{"compound": "amorphous HfO2 with 6.7 OH/nm²", "system": "reaction HfCl4 → HfCl3* + Cl* at a full inhibitor layer of 1,2,4-triazole (bound by triazole + OH* → C2H2N3* + H2O; 4.2 per nm²), 1.19 nm² cell", "method": "rev-vdW-DF2//r2SCAN+rVV10", "remark": "not checked against measurements; one patch of a glass that a learned potential made", "transition-state energy (relative to the separated reactants) [eV]": 1.01, "activation barrier (from the adsorbed state) [eV]": 2.26, "shift of the transition-state energy by the inhibitor (inhibited less uninhibited surface, each at its best site) [eV]": 2.78, "reaction energy (from the separated reactants to the adsorbed products) [eV]": 0.17}